DFT results

ordered GaTe0.75Se0.25 (Pm, monoclinic), +3% [100]/[010] shear strain by HSE06+D3(BJ) => calculated lowest direct bandgap 1.039 eV, strain energy E_s 2.599 meV per atom, shear stress σ_s 1.005 GPa
ordered BeZnTe0.5S1.5 (Pm, monoclinic) by r²SCAN => average high-frequency dielectric constant 5.796, zero-frequency electronic refractive index (directional average) 2.408